Calculated properties

## hexafluorobutadiene adsorbed on bare GaAs(110), associative (non-dissociative) adsorption at 0.74 nm⁻²
ωB97M-V//r²SCAN+rVV10 results
remark: the same calculation in r2SCAN+rVV10 missed its lab check
adsorption energy (negative if bound): -1.23 eV

## SiH2I2 adsorbed on chlorinated rutile TiO2(110), with 2.6 terminal Cl and 2.6 bridging Cl per nm², coverage 0.87 per nm², intact
RPBE-D3//r²SCAN+rVV10 results
remark: not checked against measurements; depends on the slab's thickness
adsorption energy (negative if bound): -0.68 eV

## SiMe3Cl adsorbed on GaN(0001), with three Cl for every four top Ga atoms, associative (non-dissociative) adsorption at 0.95 nm⁻²
r²SCAN+rVV10 results
remark: not checked against measurements; the slab has an unscreened polarization field
adsorption energy (negative if bound): -0.36 eV

## Si₂Cl₆ adsorbate on Si-terminated Mo₃Si(110) bearing 5.9 Br atoms nm⁻², cell cross-section 1.35 nm^2
RPBE//rev-vdW-DF2 results
remark: the same calculation in rev-vdW-DF2 missed its lab check on clean surfaces
adsorption energy (negative if bound): 0.37 eV

## H₂O(ads) on Ru(0001) at a preadsorbed hfac coverage of 1.3 nm⁻², 1.59 nm² cell, hfac: hexafluoroacetylacetonate
optB88-vdW//rev-vdW-DF2 results
remark: the same calculation in rev-vdW-DF2 missed its lab check on clean surfaces
adsorption energy (negative if bound): -1.20 eV

## Co(iPr-amd)2 adsorbed on Co/Si-terminated CoSi(100) precovered with 10.2 H per nm², 1.56 nm² cell, iPr-amd: N,N'-diisopropylacetamidinate
optB88-vdW//rev-vdW-DF2 results
remark: the same calculation in rev-vdW-DF2 missed its lab check on clean surfaces; close to its periodic image, so may depend on the cell's size
adsorption energy (negative if bound): -2.38 eV
change in adsorption energy from the clean surface (positive if weaker): 2.04 eV

## Si(100)-(2×1) with one OH and one H on each dimer (OH all on the same side of the row) and adsorbed Mo(C₆H₆)₂, associative (non-dissociative) adsorption at 0.85 nm⁻²
r²SCAN+rVV10 results
remark: not checked against measurements; the surface is metastable, as it has a lower form
adsorption energy (negative if bound): -0.90 eV

## Co(EtCp)2 adsorbed on Si-terminated CoSi2(111) precovered with 5.4 Cl per nm², cell cross-section 1.49 nm^2
rev-vdW-DF2 results
remark: this method missed its lab check on clean surfaces; includes a transfer of charge that depends on the cell, and is probably overstated
adsorption energy (negative if bound): -2.67 eV
change in adsorption energy from the clean surface (positive if weaker): -0.82 eV